YSc₂GaN₄ (space group R3m), neutral missing yttrium atom, 32-atom cell, from the pure elements by PBEsol (remark: doubtful: it includes the strain energy of another functional's geometry) => formation energy 8.2 eV